Calculated properties

Compound  System  Method  Effective mass m* of electrons along the axis of smallest mass from the HSE06 hybrid functional [m0]  Effective mass m* of electrons along the axis of largest mass from the HSE06 hybrid functional [m0]  Assured m*$_{DOS}$,e (HSE06) [m0]  Electron complexity factor (HSE06)  Assured N$_v$*K* for electrons (HSE06)  Minimum same-k energy spacing from the lowest conduction band to the next near the conduction band minimum in HSE06 [eV]
cubic potassium tantalum oxide  carriers: electrons  hybrid DFT (HSE06)  0.47  0.47  0.78  2.1  2.1  0.00